Calculated properties

Ca2AlF8, thin (100)-oriented layer, slab thickness of about 13 Å, indexed in the ordered cell, Ca atoms nearest the surface replaced with Sr; DFT-HSE06; DOS within ~0.2 eV of E_F: 0.466 states/eV per atom
KRhSe2(11-20) in R-3m, film thickness 7.7 Å; DFT-PBEsol; computed direct band gap: 0.277 eV
TiTaFeCo in F-43m, neutral Va_Ta, 32-atom host supercell; DFT-r2SCAN (remark: doubtful); DOS within ~0.4 eV of E_F: 0.558 states/eV per atom; DOS spin polarization near E_F: 50.95 %; total spin magnetic moment of the cell: 11.66 μ_B; largest local magnetic moment (spin contribution): 1.416 μ_B
gamma-pentaniobium trisilicide, As_Nb (8-fold site), 1 in every 20 substituted; DFT-HSE06; substitution energy: 2.78 eV
BaIrO5 in P-1, (010) surface, 11.6 Å film; DFT-HSE06; ionization energy: 5.61 eV
AgPb2ClBr4 in C2/m; vdW-DF-cx; computed largest eigenvalue gap in the neighborhood of the Fermi level: 1.931 eV; computed energy gap between occupied and unoccupied states: 1.931 eV
Al2Ga2Se4TeS in P1; DFT-r2SCAN; directionally averaged hole effective mass (harmonic mean): 1.590 m0; ΔH_mix relative to Ga4Se4TeS (Pmm2) and Al4Se4TeS (Pmm2): 2.163 meV/atom
β-Ge3N4 in P63/m, Se substituting for Ge, 1 in 18; DFT-r2SCAN; substitution energy: 5.65 eV
Sn3S4Se2 in C2/m, two-dimensional crystal, thickness of 2 layers; GLLB-SC; directionally averaged hole effective mass (harmonic mean): 0.404 m0
Bi3SbGa2Te9 in Cm; r²SCAN+rVV10; electron effective mass: 0.51 m0
LaTiIr2Ga(100) in I-4m2, film thickness 8.1 Å; DFT-PBEsol; work function: 3.71 eV
In3GaAl4Sb8 in Pm, neutral O_i, 32-atom simulation cell, with respect to the elemental phases; DFT-HSE06 (remark: doubtful: it includes the strain energy of another functional's geometry); formation energy: -2.03 eV